Calculated properties

Ba$_{2}$Ge (Pnma), (001)-oriented surface, terminated by Ba over Ge
functional: DFT (r2SCAN)
direction-averaged surface stress (tensile positive): 0.3 N/m

NdRe$_{2}$ (P6$_{3}$/mmc), (0001)-oriented surface, terminated by Re over Nd and, on the other side, terminated by Nd over 3 Re
functional: DFT (r2SCAN)
average surface energy of the two slab faces: 1.85 J/m^2
average isotropic surface stress (positive = tensile): 3.6 N/m

α-quartz SiO2 (P3221), Ga on Si's site next to P on Si's site
functional: hybrid DFT (HSE06)
remark: shallow levels aren't counted
highest stable charge state: 1 e

spinel Sn3N4 (Fd-3m), (100) surface, ending in half a plane of Sn over 2 N, from the bulk band edges
functional: DFT (r2SCAN)
E$_{vac}$ − E$_{CBM}$: 4.92 eV